Computed values

r²SCAN gives Rb₃CdH₅ (I4/mcm) (+1.6% biaxial strain in the (001) plane) a mean atomic volume of 22 Å3/atom. PBEsol predicts that NbVN2 (Pmm2) (1 + 1 superlattice) (remark: doubtful) has an electron-phonon coupling constant λ of 0.097 and an electron mean free path λ (300 K) of 25.92 nm. HSE06 gives Zn₄SSe₃ (P3m1) a calculated min. direct gap of 2.553 eV. PBEsol predicts that ZrPt₂Ni (P4/mmm) has a mean atomic volume of 15 Å3/atom. SevenNet-0+D3(BJ) (machine-learned potential) gives TaNb₂Te₆H₃ (Cm) a mean atomic volume of 20 Å3/atom. vdW-DF-cx predicts that SrCdSn (P6₃mc) has a formation energy per atom of -0.6 eV per atom. HISS predicts that Sr₂CrWO₆ double perovskite (I4/m) (remark: doubtful) has a calculated bandgap of 0.5 eV. GW (G₀W₀@r²SCAN) predicts that Ga₄Al₂AsP₅ (Cm) has a calculated bandgap of 2.3 eV. r²SCAN predicts that hafnium zirconate (P-4m2) (at 2.5 GPa) has a lattice parameter a of 3.570 Å, a c of 5.168 Å, a calculated density of 8.411 g/cc, an average nearest-neighbor distance of 2.063 Å, a min. Zr–1NN distance of 2.069 Å and a distance from Zr to its farthest first-shell neighbor of 2.069 Å. PBEsol predicts that Ta₂NbRh₉ (P-3m1) has a formation energy per atom of -0.6 eV per atom. rVV10 gives NiRe2O8 (P-3m1) (+3% biaxial strain in the (0001) plane) a net spin moment of 0.2 μB/atom. PBEsol predicts that Si₄C₃Ge (I-42m) (at 2.5 GPa) (remark: without LO-TO splitting) has a maximum zone-center phonon frequency (no LO-TO splitting) of 753 cm^-1.